Simulation summary

compound, symmetry, system, theory, remark, highest Γ-point phonon frequency [cm-1]
B1 ZrN, -, under uniaxial strain of -1.6% in the [001] direction, SevenNet-l3i5 (machine-learned potential), without LO-TO splitting, 489
ordered ZrSi0.5Ge0.5, "Pmmm, #47", -, PBEsol, without LO-TO splitting, 328
PbHg4SeTe4, "R3m, #160", -, MACE-MPA-0 (machine-learned potential), without LO-TO splitting, 138
ScAlO3, "Pm-3m, #221", -, PBE, without LO-TO splitting, 837